Computed values

r²SCAN run on RbNdO2 (R-3m), at 600 K finished: cutoff frequency for 50% of the phonon heat transport in 100 nm grains = 88 cm⁻¹, cutoff frequency for 90% of the phonon heat transport in 100 nm grains = 186 cm⁻¹
r2SCAN+rVV10 run on CdIn4As4S (R3m, rhombohedral), at 600 K finished: cutoff frequency for 50% of the phonon heat transport in 100 nm grains = 46 cm⁻¹, cutoff frequency for 90% of the phonon heat transport in 100 nm grains = 103 cm⁻¹
r²SCAN run on Na4RuH6 (R-3c, rhombohedral), at 300 K finished: cutoff frequency for 50% of the phonon heat transport in 100 nm grains = 64 cm⁻¹, cutoff frequency for 90% of the phonon heat transport in 100 nm grains = 166 cm⁻¹
r²SCAN run on TbAl3(BO3)4 (R32, rhombohedral), at 600 K finished: cutoff frequency for 50% of the phonon heat transport in 100 nm grains = 142 cm⁻¹, cutoff frequency for 90% of the phonon heat transport in 100 nm grains = 380 cm⁻¹
r2SCAN+rVV10 run on ScPSe2S2 (P-1, triclinic), at 300 K finished: cutoff frequency for 50% of the phonon heat transport in 100 nm grains = 41 cm⁻¹, cutoff frequency for 90% of the phonon heat transport in 100 nm grains = 110 cm⁻¹
r2SCAN+U run on Ba3Mn2ZrO9 (P6_3/mmc, hexagonal), at 300 K finished: cutoff frequency for 50% of the phonon heat transport in 100 nm grains = 77 cm⁻¹, cutoff frequency for 90% of the phonon heat transport in 100 nm grains = 316 cm⁻¹
r²SCAN run on La4SiO8 (Pnma), at 300 K finished: cutoff frequency for 50% of the phonon heat transport in 100 nm grains = 67 cm⁻¹, cutoff frequency for 90% of the phonon heat transport in 100 nm grains = 295 cm⁻¹
r²SCAN run on Ca2RhZrO6 (P2_1/c, monoclinic), at 300 K finished: cutoff frequency for 50% of the phonon heat transport in 100 nm grains = 88 cm⁻¹, cutoff frequency for 90% of the phonon heat transport in 100 nm grains = 230 cm⁻¹
r²SCAN run on NbSb3O8 (Pc), at 300 K finished: cutoff frequency for 50% of the phonon heat transport in 100 nm grains = 71 cm⁻¹, cutoff frequency for 90% of the phonon heat transport in 100 nm grains = 277 cm⁻¹
r2SCAN+U run on Ni2FeAsO6 (R3, rhombohedral), at 300 K finished: cutoff frequency for 50% of the phonon heat transport in 100 nm grains = 116 cm⁻¹, cutoff frequency for 90% of the phonon heat transport in 100 nm grains = 227 cm⁻¹
r2SCAN+rVV10 run on AlIrBr6 (C2, monoclinic), at 300 K finished: cutoff frequency for 50% of the phonon heat transport in 100 nm grains = 44 cm⁻¹, cutoff frequency for 90% of the phonon heat transport in 100 nm grains = 105 cm⁻¹
r²SCAN run on trigonal Cr2S3, at 600 K finished: cutoff frequency for 50% of the phonon heat transport in 100 nm grains = 87 cm⁻¹, cutoff frequency for 90% of the phonon heat transport in 100 nm grains = 168 cm⁻¹
r²SCAN run on Mg2BN2Cl (Pbca, orthorhombic), at 600 K finished: cutoff frequency for 50% of the phonon heat transport in 100 nm grains = 64 cm⁻¹, cutoff frequency for 90% of the phonon heat transport in 100 nm grains = 359 cm⁻¹
r²SCAN run on LiSrAs (Pnma, orthorhombic), at 600 K finished: cutoff frequency for 50% of the phonon heat transport in 100 nm grains = 62 cm⁻¹, cutoff frequency for 90% of the phonon heat transport in 100 nm grains = 120 cm⁻¹
r²SCAN run on Ba2Cd(BO3)2 (C2/m, monoclinic), at 300 K finished: cutoff frequency for 50% of the phonon heat transport in 100 nm grains = 57 cm⁻¹, cutoff frequency for 90% of the phonon heat transport in 100 nm grains = 222 cm⁻¹
r²SCAN run on Ca6TiO8 (Fm-3m), at 300 K finished: cutoff frequency for 50% of the phonon heat transport in 100 nm grains = 106 cm⁻¹, cutoff frequency for 90% of the phonon heat transport in 100 nm grains = 267 cm⁻¹
r2SCAN+rVV10 run on Ba2AsP (Cm), at 600 K finished: cutoff frequency for 50% of the phonon heat transport in 100 nm grains = 47 cm⁻¹, cutoff frequency for 90% of the phonon heat transport in 100 nm grains = 103 cm⁻¹
r2SCAN+U run on SrV3O7 (Pnma, orthorhombic), at 300 K finished: cutoff frequency for 50% of the phonon heat transport in 100 nm grains = 86 cm⁻¹, cutoff frequency for 90% of the phonon heat transport in 100 nm grains = 508 cm⁻¹
r2SCAN+rVV10 run on ZrGeTe4 (Cmc21), at 600 K finished: cutoff frequency for 50% of the phonon heat transport in 100 nm grains = 40 cm⁻¹, cutoff frequency for 90% of the phonon heat transport in 100 nm grains = 78 cm⁻¹
r²SCAN run on La3FeInS7 (P6_3, hexagonal), at 300 K finished: cutoff frequency for 50% of the phonon heat transport in 100 nm grains = 35 cm⁻¹, cutoff frequency for 90% of the phonon heat transport in 100 nm grains = 118 cm⁻¹
r2SCAN+U run on SrW2O6 (C2/m, monoclinic), at 300 K finished: cutoff frequency for 50% of the phonon heat transport in 100 nm grains = 63 cm⁻¹, cutoff frequency for 90% of the phonon heat transport in 100 nm grains = 266 cm⁻¹
r²SCAN run on PrHo3S6 (P2_1/m, monoclinic), at 600 K finished: cutoff frequency for 50% of the phonon heat transport in 100 nm grains = 54 cm⁻¹, cutoff frequency for 90% of the phonon heat transport in 100 nm grains = 111 cm⁻¹
r2SCAN+U run on MgIn2VO6 (P1, triclinic), at 300 K finished: cutoff frequency for 50% of the phonon heat transport in 100 nm grains = 80 cm⁻¹, cutoff frequency for 90% of the phonon heat transport in 100 nm grains = 163 cm⁻¹
r2SCAN+rVV10 run on Cs3Fe2S4 (Pnma, orthorhombic), at 300 K finished: cutoff frequency for 50% of the phonon heat transport in 100 nm grains = 46 cm⁻¹, cutoff frequency for 90% of the phonon heat transport in 100 nm grains = 167 cm⁻¹
r²SCAN run on AuGeP (C2, monoclinic), at 600 K finished: cutoff frequency for 50% of the phonon heat transport in 100 nm grains = 60 cm⁻¹, cutoff frequency for 90% of the phonon heat transport in 100 nm grains = 94 cm⁻¹
r²SCAN run on Cu2InAlS4 (I-4, tetragonal), at 300 K finished: cutoff frequency for 50% of the phonon heat transport in 100 nm grains = 47 cm⁻¹, cutoff frequency for 90% of the phonon heat transport in 100 nm grains = 71 cm⁻¹
r²SCAN run on Ca5VN5 (Pbcm, orthorhombic), at 600 K finished: cutoff frequency for 50% of the phonon heat transport in 100 nm grains = 84 cm⁻¹, cutoff frequency for 90% of the phonon heat transport in 100 nm grains = 287 cm⁻¹
r2SCAN+U run on BaNi(SeO3)2 (C2/c), at 300 K finished: cutoff frequency for 50% of the phonon heat transport in 100 nm grains = 51 cm⁻¹, cutoff frequency for 90% of the phonon heat transport in 100 nm grains = 216 cm⁻¹
r²SCAN run on ZnInCrS4 (Imma, orthorhombic), at 600 K finished: cutoff frequency for 50% of the phonon heat transport in 100 nm grains = 56 cm⁻¹, cutoff frequency for 90% of the phonon heat transport in 100 nm grains = 185 cm⁻¹
r2SCAN+U run on CaFe2O4 (Pnma), at 600 K finished: cutoff frequency for 50% of the phonon heat transport in 100 nm grains = 110 cm⁻¹, cutoff frequency for 90% of the phonon heat transport in 100 nm grains = 260 cm⁻¹
r²SCAN run on Ba2NbN3 (C2/c, monoclinic), at 300 K finished: cutoff frequency for 50% of the phonon heat transport in 100 nm grains = 50 cm⁻¹, cutoff frequency for 90% of the phonon heat transport in 100 nm grains = 345 cm⁻¹
r²SCAN run on Pt3Si (C2/m, monoclinic), at 300 K finished: cutoff frequency for 50% of the phonon heat transport in 100 nm grains = 60 cm⁻¹, cutoff frequency for 90% of the phonon heat transport in 100 nm grains = 132 cm⁻¹